Crystal; System; Theory; Remark; Areal density of N-N bonds [per nm²]; Shortest length of N-N bonds [Å]; Mean length of N-N bonds [Å]
a shorted capacitor of wurtzite AlN (0001) between Pt(111) electrodes; 8 cation planes thick, fcc Pt strained to fit the film, abrupt single-domain model, with 2/3 N added for each outermost cation at its top interface, polarized away from the top interface, at the interface that the polarization points away from; r2SCAN+rVV10; "not checked against measurements; an electrode reconstructed"; 8.0; 1.12; 1.19